formula	symmetry	method	position of the strongest Raman peak [cm^-1]	percentage contribution of the strongest mode to the total integrated Raman intensity	absolute Raman efficiency of the dominant peak [×10⁻⁹ per cm per sr]	total Raman scattering efficiency [×10⁻⁹ per cm per sr]	average ion-clamped dielectric constant
antimony pentoxide	C2/c	r2SCAN	432	39	540	1400	4.55
rubidium tetraperoxotantalate	I-42m	r2SCAN	901	28	70	240	2.61